DFT results

Compound	Space group	Functional	Result
PbSnPoSe	R3m	r²SCAN+rVV10	Po 6p electron count per atom (filled states) 4.3; VBM-referenced center of mass of the occupied Po 6p partial DOS -2.47 eV; Se 4p electron count per atom (filled states) 4.5; VBM-referenced center of mass of the occupied Se 4p partial DOS -2.99 eV
ScBiAg2Se4	P2/m	r2SCAN	Ag 4d electron count per atom (filled states) 9.9; VBM-referenced center of mass of the occupied Ag 4d partial DOS -3.78 eV; Bi 6s electron count per atom (filled states) 2.0; VBM-referenced center of mass of the occupied Bi 6s partial DOS -10.82 eV; Bi 6p electron count per atom (filled states) 2.3; Sc 3d electron count per atom (filled states) 1.5
Tl3Na2RbI6	C2/m	r²SCAN+rVV10	Rb 4p electron count per atom (filled states) 6.0; VBM-referenced center of mass of the occupied Rb 4p partial DOS -10.10 eV; Tl 6s electron count per atom (filled states) 2.0; VBM-referenced center of mass of the occupied Tl 6s partial DOS -4.01 eV; Tl 6p electron count per atom (filled states) 0.9; I 5p electron count per atom (filled states) 5.5
IrRhBaSi2	I-4m2	r2SCAN	Ba 5p electron count per atom (filled states) 6.0; DOS-weighted average of E − EF over occupied Ba 5p states -13.71 eV; Rh 4d electron count per atom (filled states) 8.4; DOS-weighted average of E − EF over occupied Rh 4d states -3.39 eV; Ir 5d electron count per atom (filled states) 8.2; DOS-weighted average of E − EF over occupied Ir 5d states -3.62 eV
NiY2BaO5	Immm	r²SCAN+U	Ba 5p electron count per atom (filled states) 5.9; VBM-referenced center of mass of the occupied Ba 5p partial DOS -11.84 eV; Y 4d electron count per atom (filled states) 1.3; VBM-referenced center of mass of the occupied Y 4d partial DOS -3.05 eV; Ni 3d electron count per atom (filled states) 8.2; VBM-referenced center of mass of the occupied Ni 3d partial DOS -2.92 eV
YbAuZn	Pnma	r2SCAN	Zn 3d electron count per atom (filled states) 10; DOS-weighted average of E − EF over occupied Zn 3d states -7.57 eV
ReAg2Cl7	C2/c	r²SCAN+rVV10	Ag 4d electron count per atom (filled states) 9.8; DOS-weighted average of E − EF over occupied Ag 4d states -2.59 eV; Re 5d electron count per atom (filled states) 4.9; DOS-weighted average of E − EF over occupied Re 5d states -3.67 eV; Cl 3p electron count per atom (filled states) 5.4; DOS-weighted average of E − EF over occupied Cl 3p states -3.18 eV
Pd8Zn3P2	Cmmm	r2SCAN	Pd 4d electron count per atom (filled states) 9.3; DOS-weighted average of E − EF over occupied Pd 4d states -3.43 eV; Zn 3d electron count per atom (filled states) 10; DOS-weighted average of E − EF over occupied Zn 3d states -7.44 eV; P 3p electron count per atom (filled states) 3.5; DOS-weighted average of E − EF over occupied P 3p states -5.38 eV
Y2VRu3	Cmmm	r2SCAN	Y 4d electron count per atom (filled states) 2.1; DOS-weighted average of E − EF over occupied Y 4d states -2.27 eV; V 3d electron count per atom (filled states) 3.7; DOS-weighted average of E − EF over occupied V 3d states -2.41 eV; Ru 4d electron count per atom (filled states) 7.4; DOS-weighted average of E − EF over occupied Ru 4d states -2.21 eV
BiTi5	Cmmm	r2SCAN	Ti 3d electron count per atom (filled states) 3.0; DOS-weighted average of E − EF over occupied Ti 3d states -1.35 eV; Bi 6s electron count per atom (filled states) 1.6; DOS-weighted average of E − EF over occupied Bi 6s states -12.12 eV; Bi 6p electron count per atom (filled states) 3.9; DOS-weighted average of E − EF over occupied Bi 6p states -3.93 eV
Na2Cd2TeO6	C2/m	r2SCAN	Cd 4d electron count per atom (filled states) 9.9; VBM-referenced center of mass of the occupied Cd 4d partial DOS -6.56 eV; Te 5s electron count per atom (filled states) 0.7; VBM-referenced center of mass of the occupied Te 5s partial DOS -9.25 eV; Te 5p electron count per atom (filled states) 1.3; VBM-referenced center of mass of the occupied Te 5p partial DOS -4.90 eV
Sc5NbN6	C2/m	r2SCAN	Sc 3d electron count per atom (filled states) 1.5; DOS-weighted average of E − EF over occupied Sc 3d states -4.04 eV; Nb 4d electron count per atom (filled states) 3.1; DOS-weighted average of E − EF over occupied Nb 4d states -4.59 eV; N 2p electron count per atom (filled states) 4.2; DOS-weighted average of E − EF over occupied N 2p states -4.38 eV
PtRh5Te12	C2/m	r²SCAN+rVV10	Pt 5d electron count per atom (filled states) 8.9; DOS-weighted average of E − EF over occupied Pt 5d states -3.96 eV; Rh 4d electron count per atom (filled states) 8.3; DOS-weighted average of E − EF over occupied Rh 4d states -2.61 eV; Te 5s electron count per atom (filled states) 1.8; DOS-weighted average of E − EF over occupied Te 5s states -11.45 eV
Sn4Cu3PtLa2	P-4m2	r2SCAN	La 5d electron count per atom (filled states) 2.2; DOS-weighted average of E − EF over occupied La 5d states -2.33 eV; La 4f electron count per atom (filled states) 0.2; DOS-weighted average of E − EF over occupied La 4f states -1.68 eV; Pt 5d electron count per atom (filled states) 9.1; DOS-weighted average of E − EF over occupied Pt 5d states -3.39 eV
olivine Cd2GeO4	-	r2SCAN	O 2p electron count per atom (filled states) 5.2; VBM-referenced center of mass of the occupied O 2p partial DOS -2.33 eV
Al2Sc6N	Fm-3m	r2SCAN	Sc 3d electron count per atom (filled states) 1.8; DOS-weighted average of E − EF over occupied Sc 3d states -1.71 eV; Al 3p electron count per atom (filled states) 2.8; DOS-weighted average of E − EF over occupied Al 3p states -1.96 eV; N 2p electron count per atom (filled states) 4.2; DOS-weighted average of E − EF over occupied N 2p states -4.81 eV